Computed values

1. orthorhombic CaRu2SiC [Cmcm, #63]: DFT-r2SCAN average volume per atom 15.1 A^3/atom
2. Fe2Ni9Ag [P4/mmm]: DFT-r2SCAN average volume per atom 11.3 A^3/atom
3. trigonal HfV3In2C2 [P3m1, #156]: DFT-r2SCAN average volume per atom 14.4 A^3/atom
4. tetragonal ZrPt2Au [I-4m2, #119]: DFT-r2SCAN average volume per atom 16.9 A^3/atom